First-principles data

Ir1 Na1 S2 (P-3m1, #164) by r2SCAN+rVV10 → formation enthalpy -0.87 eV per atom
Ba1 O3 Zr1 (Imma, #74) by HSE06 hybrid DFT → theoretical band-gap energy 4.74 eV [lab value: Ba1 O3 Zr1 (cubic perovskite, Pm-3m): band gap = 5.33 eV]
Nb9 Se1 (C2/m, #12) by r2SCAN meta-GGA → theoretical density 8.45 g/cm3, energy above the convex hull of competing phases 61 meV per atom, cohesive energy 6.17 eV per atom, density of states at the Fermi level 1.01 per eV per atom
M'-LuTaO4 (P2/c) by r2SCAN meta-GGA → bulk modulus B 135 GPa
Na3 O3 Rb1 Sn1 (P21, #4) by r2SCAN meta-GGA → net magnetization 0.00 Bohr magnetons per atom
Br9 Sc5 Te3 (P-1, #2) by the learned potential PET-MAD, at its own relaxed structure and not DFT's → V0 (MLIP-relaxed structure) 32.28 Å3/atom, MLIP formation energy (MLIP-relaxed structures) -1.777 eV per atom, energy relative to competing phases from a machine-learning potential at its own optimized geometries 43 meV per atom
Ho1 Mg1 Pd1 (P-62m, #189) by r2SCAN meta-GGA → theoretical density 7.72 g/cm3, energy above the convex hull of competing phases -14 meV per atom, density of states at the Fermi level 0.73 per eV per atom
Co1 Cu1 F6 K1 (P4/nmm, #129) by r2SCAN+U → formation enthalpy -2.28 eV per atom
Ca1 Co2 O4 (P21/m, #11) by r2SCAN+U → volume 10.7 Å3/atom
Sc4OsCl4 (C2/c) by r2SCAN meta-GGA → formation enthalpy -1.70 eV per atom
Ba1 Li2 O7 P2 (Cmm2, #35) by r2SCAN meta-GGA → net magnetization 0.00 Bohr magnetons per atom
Cl6 K1 Mn2 (P-31m, #162) by DFT (PBE) → net magnetization 1.00 Bohr magnetons per atom
Cu4 La4 O9 (R3m, #160) by r2SCAN meta-GGA → theoretical density 5.46 g/cm3, energy above the convex hull of competing phases 56 meV per atom, cohesive energy 5.75 eV per atom
LiInTiO4 (Imma) by HSE06 hybrid DFT → theoretical band-gap energy 4.24 eV
Hf2N2S (P-3m1) by r2SCAN meta-GGA → theoretical density 9.73 g/cm3, cohesive energy 7.03 eV per atom
LiV2F7 (C2221) by r2SCAN+rVV10 → volume 10.9 Å3/atom
Ge1 Mo1 Zr1 (Pnma, #62) by r2SCAN meta-GGA → theoretical density 8.23 g/cm3, cohesive energy 5.72 eV per atom, density of states at the Fermi level 0.40 per eV per atom
B1 Be1 Zr1 (P-6m2, #187) by r2SCAN meta-GGA → shear elastic modulus 161.2 GPa, Young modulus 371 GPa
NaPtCd2 (Fm-3m) by r2SCAN meta-GGA → formation enthalpy -0.31 eV per atom
HfRhAl (Pnma) by r2SCAN meta-GGA → volume 16.8 Å3/atom
Cl4 Cs1 Fe1 (Cmcm, #63) by r2SCAN+U+rVV10 → theoretical density 3.07 g/cm3 [lab value: Cl4 Cs1 Fe1 (BaSO4 type, Pnma): density = 2.74 g/cm³ (single crystal)]
Co1 F6 Sc1 (R-3, #148) by PBE0 → net magnetization 0.00 Bohr magnetons per atom
Cu1 Ga1 Y2 (Amm2, #38) by r2SCAN meta-GGA → theoretical density 5.69 g/cm3, energy above the convex hull of competing phases 44 meV per atom, cohesive energy 4.20 eV per atom, density of states at the Fermi level 0.77 per eV per atom
F6 Pb1 Zr1 (Cmme, #67) by DFT (PBE) → formation enthalpy -3.24 eV per atom